Task: estimate the ωB97M-V//ωB97X-D3(BJ) result for the product complex of the gas-phase silylation Rh(CH2CHCHCH2)Cp + SiH4 → Rh(CH2CHCHCH2)(SiH3) + CpH (singlet) (remark: not checked against measurements).
Answer: H − H(separated reactants) at 298 K 4.1 kJ/mol

Task: estimate the PW6B95-D3(BJ)//ωB97X-D3(BJ) result for an intermediate of the gas-phase oxidative addition NbCp(CO)3 + H2 → NbH2Cp(CO)3 (singlet, with both the old and the new bonds) (remark: not checked against measurements).
Answer: H − H(separated reactants) at 298 K -74.9 kJ/mol

Q: What does PBE0-D3(BJ)//ωB97X-D3(BJ) give for the reactant complex of the gas-phase reaction Ru(cyclo[CHCHCHCHN])(EtCp) + SiF(OSiH3)3 → Ru(EtCp)F + Si(OSiH3)3(cyclo[NCHCHCHCH]) (singlet; second reactant: a molecular model of a fluoride; surface modeled: silica) (remark: not checked against measurements)?
A: The H − H(separated reactants) at 298 K is -34.8 kJ/mol.

Q: What does ωB97M-V//ωB97X-D3(BJ) give for the post-reactive complex for H2O + Si(OCH3)(OSiH3)3 → Si(OH)(OSiH3)3 + CH3OH (gas phase) (singlet; second reactant: a molecular model of a methoxy group; surface modeled: silica) (remark: not checked against measurements)?
A: The H − H(separated reactants) at 298 K is -24.6 kJ/mol.

Task: estimate the PW6B95-D3(BJ)//ωB97X-D3(BJ) result for the reactant complex of the gas-phase silylation Ta(CH3)3Cl2 + Si2H6 → Ta(SiH3)(CH3)3Cl + SiH3Cl (singlet) (remark: not checked against measurements).
Answer: H − H(separated reactants) at 298 K -13.2 kJ/mol

Q: What does PW6B95-D3(BJ)//ωB97X-D3(BJ) give for the reactant complex of the gas-phase oxidative addition Co(CO)2(NO) + H2O → CoH(OH)(CO)2(NO) (singlet) (remark: not checked against measurements; spin-contaminated)?
A: The H − H(separated reactants) at 298 K is -47.9 kJ/mol.

Q: What does PW6B95-D3(BJ)//ωB97X-D3(BJ) give for the product complex of the gas-phase protolysis Mo(CH2CHCH2)Cp(CO)2 + HCOOH → Mo(CH2CHCH2)(HCOO)(CO)2 + CpH (singlet) (remark: not checked against measurements)?
A: The H − H(separated reactants) at 298 K is 52.7 kJ/mol.

Q: What does r2SCAN-D4//ωB97X-D3(BJ) give for the product complex of the gas-phase protolysis WOF4 + HI → WOF3I + HF (singlet) (remark: not checked against measurements)?
A: The H − H(separated reactants) at 298 K is 6.9 kJ/mol.

Q: What does ωB97M-V//ωB97X-D3(BJ) give for the reactant complex of the gas-phase reaction HfCpCl3 + HOSiH2OSiH2OH → Hf(OSiH2OSiH2OH)Cl3 + CpH (singlet; path: direct proton transfer from the second OH; second reactant: a molecular model of a pair of neighbouring silanols; surface modeled: silica) (remark: not checked against measurements)?
A: The H − H(separated reactants) at 298 K is -96.1 kJ/mol.

Q: What does ωB97M-V//ωB97X-D3(BJ) give for the product complex of the gas-phase reaction Si(CH3)2(N(CH3)2)2 + HOSiH2OSiH2OH → Si(CH3)2(N(CH3)2)(OSiH2OSiH2OH) + HN(CH3)2 (singlet; path: proton relay through the neighboring OH; second reactant: a molecular model of a pair of neighbouring silanols; surface modeled: silica) (remark: not checked against measurements)?
A: The H − H(separated reactants) at 298 K is -122.9 kJ/mol.

Task: estimate the PW6B95-D3(BJ)//ωB97X-D3(BJ) result for the reactant complex of the gas-phase reaction HfI4 + Si(OCH3)(OSiH3)3 → Hf(OSi(OSiH3)3)I3 + CH3I (singlet; second reactant: a molecular model of a methoxy group; surface modeled: silica) (remark: not checked against measurements).
Answer: H − H(separated reactants) at 298 K -110.7 kJ/mol

Q: What does ωB97M-V//ωB97X-D3(BJ) give for the reactant complex of the gas-phase protolysis Ir(EtCp)(cod) + HCOOH → Ir(HCOO)(cod) + EtCpH (singlet; EtCpH: 1-ethylcyclopentadiene, cod: 1,5-cyclooctadiene) (remark: not checked against measurements)?
A: The H − H(separated reactants) at 298 K is -38.5 kJ/mol.

Task: estimate the r2SCAN-D4//ωB97X-D3(BJ) result for the entrance-channel complex of the gas-phase SiHCl3 + HN(CH3)2 → SiCl3N(CH3)2 + H2 protolysis (singlet) (remark: not checked against measurements).
Answer: H − H(separated reactants) at 298 K -28.1 kJ/mol

Q: What does PBE0-D3(BJ)//ωB97X-D3(BJ) give for the product complex of the gas-phase ligand exchange Nb(CH3O)5 + SiH2Cl2 → Nb(CH3O)4Cl + SiH2ClOCH3 (singlet) (remark: not checked against measurements)?
A: The H − H(separated reactants) at 298 K is -113.1 kJ/mol.

Q: What does ωB97M-V//ωB97X-D3(BJ) give for the post-reaction complex of the ligand exchange Ga(C2H5)3 + SiH2Cl2 → Ga(C2H5)2Cl + SiH2ClCH2CH3 in the gas phase (singlet) (remark: not checked against measurements)?
A: The H − H(separated reactants) at 298 K is -111.1 kJ/mol.

Q: What does ωB97M-V//ωB97X-D3(BJ) give for the reactant complex of the gas-phase abstraction Rh(cod)Cp + H → Rh(cyclo[CH2CH2CHCHCH2CHCHCH])Cp + H2 (doublet; cod: 1,5-cyclooctadiene) (remark: not checked against measurements)?
A: The H − H(separated reactants) at 298 K is 1.0 kJ/mol.